Simulation summary

RuSi (space group Pm-3m), iodine trapped by the silicon vacancy, 8 Ru and 6 Si around the iodine atom / r²SCAN / minimum I-Ru distance: 2.60 Å / minimum I-Si distance: 3.02 Å / distance from I to the nearest ideal Si lattice site (vacant): 0.00 Å